| Formula | Symmetry | System | Theory | Result |
|---|---|---|---|---|
| Cd5HgS5Se | P31m | - | PBEsol | G_VRH 16.66 GPa; polycrystalline Young's modulus (Hill) 45.69 GPa; second-order elastic constant C11 82.89 GPa; second-order elastic constant C12 50.86 GPa |
| MoAl5 | R-3c | neutral v_Mo, 48-site supercell | PBE | average DOS within approximately ±0.4 eV of the Fermi level 0.287 states/eV per atom |